Simulation summary

When HfZrTi6O16 (P1) is calculated with GFN1-xTB (tight binding) (remark: doubtful), the hole eff. mass (directional harmonic avg.) is 1.645 m_0.
We ran mBJ on HfSnGeSiO₈ (C2) (remark: doubtful) and found that its hole eff. mass (directional harmonic avg.) is 1.931 m_0.
We ran DFT (LDA) on Ge2SSe (P21/m) and found that its hole eff. mass (directional harmonic avg.) is 0.352 m_0.
When ScGaF₆ (R3̄) is calculated with SCAN (remark: doubtful), the hole eff. mass (directional harmonic avg.) is 4.870 m_0.
When AlCl₃ (C2/m) is calculated with r2SCAN+D3(BJ), the hole eff. mass (directional harmonic avg.) is 1.545 m_0.
We ran DFT-r2SCAN on La₂FeAlO₆ (R3̄) (remark: not the ground state; doubtful) and found that its hole eff. mass (directional harmonic avg.) is 2.280 m_0.
We ran DFT (LDA) on SnSi₅ (I4̄m2) (remark: doubtful: the gap is so narrow that the bands may be inverted) and found that its hole eff. mass (directional harmonic avg.) is 0.177 m_0.
We ran SCAN on BaPbSr₂Hf₄O₁₂ (P4/mmm) (remark: doubtful) and found that its hole eff. mass (directional harmonic avg.) is 1.413 m_0.
When ordered InTe₀.₅Se₀.₅ (P6₃mc) is calculated with r2SCAN+D3(BJ), the hole eff. mass (directional harmonic avg.) is 0.184 m_0.
We ran PBE+D3 on Al2SeS (P63mc) and found that its hole eff. mass (directional harmonic avg.) is 0.507 m_0.
When Sn3SSe5 (Cm) is calculated with r2SCAN+rVV10 (remark: doubtful), the hole eff. mass (directional harmonic avg.) is 0.454 m_0.
We ran DFT-PBEsol on PbCd₅Se₃S₂Te (Cm) and found that its hole eff. mass (directional harmonic avg.) is 0.649 m_0 and its mixing energy relative to PbCd₅Se₅Te and PbCd₅S₅Te in the Cm structure is 5.881 meV atom⁻¹.
When a two-dimensional structure of BiSbS₃ (P2₁/m) (2-layer slab) is calculated with PBE+D3(BJ) (remark: doubtful), the hole eff. mass (directional harmonic avg.) is 1.486 m_0.
We ran LAK on GeSb₂Se₂Te₂ (R3m) and found that its hole eff. mass (directional harmonic avg.) is 0.353 m_0.
When ScAl3O6 (R3) is calculated with DFT-PBE (remark: doubtful), the hole eff. mass (directional harmonic avg.) is 1.084 m_0.
We ran DFT-PBE on KNaPdH₄ (I4̄m2) (remark: doubtful) and found that its hole eff. mass (directional harmonic avg.) is 2.934 m_0.